Q: What does SevenNet-l3i5 (machine-learned potential) give for triclinic BiIn2Cu2Co2Sb in P1 (P1 order with 67% unlike pairs)?
A: The ΔE relative to the Pm configuration is -4.139 meV atom⁻¹.

Task: estimate the rVV10 result for rhombohedral InSbTe2 in R3m.
Answer: lowest optical phonon frequency at Γ (imaginary shown as negative) 44.43 cm-1

Task: estimate the HSE06+D3(BJ) result for monoclinic C4MnNSe5 in C2/c.
Answer: average electron effective mass 1.50 mₑ

Task: estimate the optB86b-vdW result for orthorhombic MnSi6 in Cmcm.
Answer: density of electronic states g(E) within roughly 0.4 eV on either side of the Fermi level 0.388 states/eV per atom